Within DFT-PBE, the (110) surface of β-SbO2 [C2/c] (10.1 Å film) (remark: doubtful: it includes the strain energy of another functional's geometry) is found to have a γ_surf of 1.09 J/m^2. The (100) surface of ScIrSi3 [I4mm] (4.1 Å film) was studied in DFT-PBEsol, where its average nearest-neighbor distance equals 2.448 Å, its extent of the slab's atomic coordinates along the surface normal equals 2.333 Å and its minimum interatomic distance equals 2.353 Å.